Calculated properties

Crystal	Space group	Method	Remark	Electrical resistivity at 300 K [μΩ cm]
ZrCuSn	P-6m2	DFT (r2SCAN)	doubtful	132.5
TaNiP	P63/mmc	DFT (r2SCAN)	-	91.4